[PBEsol on r2SCAN geometries] W in #223, Cd solute (remark: the same calculation in r2SCAN missed its lab check on differences between solutes): equilibrium vacancy-mechanism diffusion activation energy Q, measured from its lowest-energy site = 6.32 eV